Q: What does r²SCAN+rVV10 with HSE06 band edges give for tungsten disulfide (0001) (P6₃/mmc) on a zirconia(110) (P2₁/c) substrate?
A: The Ev(WS₂) - Ev(ZrO₂) is 1.31 eV and the Ec(WS₂) - Ec(ZrO₂) is -2.39 eV.

Task: estimate the r²SCAN result for largely disordered AuZr on amorphous Al2O3 with 7 O/nm² between them (remark: a learned potential made the glass; this method failed its lab check).
Answer: effective metal work function 4.131 eV

Task: estimate the r²SCAN+rVV10 result for the CuAu(101)–Hf-terminated strontium hafnate (010) (orthorhombic perovskite structure) interface.
Answer: interfacial separation 2.20 Å

Q: What does r²SCAN+rVV10 give for gadolinium titanate (110) (Fd-3m) on a barium magnesium fluoride (010) (Cmc2₁) substrate?
A: The work of separation W_sep is 0.74 J/m2, the shortest film–substrate distance is 2.14 Å and the potential step due to the interface dipole is -0.68 eV.

Q: What does r²SCAN with HSE06 band edges give for crystalline Rh₃Ti on a-ZrO₂, with 4.5 interfacial O atoms per nm² (remark: a learned potential made the glass; doubtful)?
A: The p-SBH is 3.203 eV.

Task: estimate the r²SCAN+rVV10 result for 1L-InSe supported on hafnium ditelluride.
Answer: work of adhesion W_adh for rigid separation 0.264 J/m2, interfacial spacing 3.317 Å, WF of the contact 4.879 eV and change in E_vac after adding the 2D layer 0.014 eV

Q: What does r²SCAN+rVV10 give for dicobalt silicide (001) (Pnma) on a bismuth silicon oxide (110) (I23) substrate (remark: this method failed a lab check: work of separation)?
A: The work of separation W_sep is 1.75 J/m2.

Task: estimate the r²SCAN+rVV10 with HSE06 band edges result for copper gallium telluride (110) (I-42d) on a cadmium sulfide (110) (F-43m) substrate (remark: this method missed its lab check).
Answer: Ec(CuGaTe₂) - Ec(CdS) 0.72 eV